InAg₂Ce Heusler compound / PBEsol+D3 / formation energy from the elements: -0.28 eV/atom